Simulation summary

Compound; System; Method; Average DOS within approximately ±0.4 eV of the Fermi level [states/eV per atom]
β-WP2; sodium substituting for tungsten, 1/12 substitution; DFT (PBEsol); 0.227